Crystal & Space group & Case & Theory & Remark & Result \\
\hline
orthorhombic NbV$_{5}$CoRh intermetallic & Pmm2 & - & DFT (PBEsol) & - & DOS within ~0.4 eV of E$_{F}$ 1.045 states/eV per atom; arithmetic mean of the Voigt and Reuss shear moduli 106.3 GPa; E$_{VRH}$ 275.6 GPa; highest zone-center phonon frequency of the computed cell 353.7 cm⁻¹; ΔE$_{mix}$ vs. Pm-3 Nb$_{6}$CoRh and Pm-3 V$_{6}$CoRh 34.29 meV atom⁻¹; Poisson's ratio (Hill) 0.297 \\
tetragonal Hf$_{2}$Ir intermetallic & I4/mcm & - & WC & - & DOS within ~0.4 eV of E$_{F}$ 0.931 states/eV per atom \\
tetragonal CsF$_{2}$ (cesium fluoride) & I4/mmm & - & DFT-LDA & - & DOS within ~0.4 eV of E$_{F}$ 0.470 states/eV per atom \\
cubic Ti$_{6}$ZnBi intermetallic & Pm-3 & Bi-site In (In$_{\mathrm{Bi}}$), substituted fraction x = 1/4 & r2SCAN+rVV10 & - & DOS within ~0.4 eV of E$_{F}$ 1.279 states/eV per atom \\
orthorhombic HfCoSi (hafnium cobalt silicide) & Pnma & Hf-site Cd (Cd$_{\mathrm{Hf}}$), substituted fraction x = 1/8 & r2SCAN+SOC & - & DOS within ~0.4 eV of E$_{F}$ 0.636 states/eV per atom \\
rhombohedral NbZr$_{4}$CN$_{4}$ & R-3m & neutral Nb-on-Zr antisite (Nb$_{\mathrm{Zr}}$) (next to 6 N), 30-site supercell & TM & - & DOS within ~0.4 eV of E$_{F}$ 0.289 states/eV per atom \\
trigonal Sc$_{3}$NiGa$_{3}$Si$_{2}$ (scandium nickel gallium silicide) & P31m & neutral Sc-site vacancy (V$_{\mathrm{Sc}}$), 27-site supercell & r2SCAN meta-GGA & - & DOS within ~0.4 eV of E$_{F}$ 0.375 states/eV per atom \\
Zr8In2C3N3 & P-3m1 & neutral C vacancy (site 1 of 2), 48-atom cell & DFT (PBEsol) & - & DOS within ~0.4 eV of E$_{F}$ 0.327 states/eV per atom \\
tetragonal V$_{5}$Rh$_{4}$Pd intermetallic & P4/mmm & vanadium-site Ti (Ti$_{\mathrm{V}}$) (site 1 of 3), 10% Ti doping & DFT (PBEsol) & - & DOS within ~0.4 eV of E$_{F}$ 1.090 states/eV per atom \\
Mg9LaRh3 & P-1 & neutral Mg vacancy (next to 1 La, 6 Mg and 3 Rh), 26-atom cell & DFT (PBEsol) & - & DOS within ~0.4 eV of E$_{F}$ 0.532 states/eV per atom \\
tetragonal Ba$_{4}$Ca$_{3}$Mg intermetallic & P4/mmm & neutral Ca-site vacancy (V$_{\mathrm{Ca}}$) (12-fold site), 32-site supercell & r2SCAN meta-GGA & doubtful: it relaxed to a cell whose proportions differ from the given one's by over 8% & DOS within ~0.4 eV of E$_{F}$ 1.331 states/eV per atom \\
trigonal RuNiCu intermetallic & P3m1 & - & r2SCAN meta-GGA & - & DOS within ~0.4 eV of E$_{F}$ 1.139 states/eV per atom \\
cubic Li$_{3}$LaNb$_{4}$O$_{12}$ (lithium lanthanum niobium oxide) & Im-3 & Li-site Zn (Zn$_{\mathrm{Li}}$), substituted fraction x = 1/6 & r2SCAN+SOC & - & DOS within ~0.4 eV of E$_{F}$ 0.239 states/eV per atom \\
monoclinic TaSe$_{2}$ (tantalum selenide) & Cm & - & DFT-LDA & - & DOS within ~0.4 eV of E$_{F}$ 0.665 states/eV per atom \\
tetragonal LaNiRhSn$_{2}$ intermetallic & P4/nmm & - & r2SCAN+rVV10 & - & DOS within ~0.4 eV of E$_{F}$ 0.517 states/eV per atom \\
hexagonal IrAl$_{3}$ intermetallic & P6$_{3}$/mmc & Al-site Co (Co$_{\mathrm{Al}}$) (11-fold site), 1.85% Co doping & r2SCAN-L & - & DOS within ~0.4 eV of E$_{F}$ 0.158 states/eV per atom \\